| Crystal | Symmetry | Method | Mean bond length between the Nb site and its 8 nearest neighbours [Å] |
|---|---|---|---|
| Hf2NbGeO8 | C2/m, No. 12 | GGA-PBEsol | 2.118 |
| TaNbMo2 | P2/m, No. 10 | GGA-PBE | 2.796 |